We ran LDA on the hafnium tin oxide HfSnO4 (space group I-4m2) (remark: doubtful: it includes the strain energy of another functional's geometry) and found that its ΔHf is -2.87 eV/atom.